OFR2 run on InAl2NP2 (Imm2) finished: computed largest spacing between adjacent energy levels near the Fermi level = 0.990 eV, computed HOMO-LUMO energy gap ΔEHL = 0.990 eV
LDA run on Nb2Sn4S6Se5Cl (Cm), close pair (remark: doubtful: it includes the strain energy of another functional's geometry) finished: pair interaction energy (negative = attractive) = -0.344 eV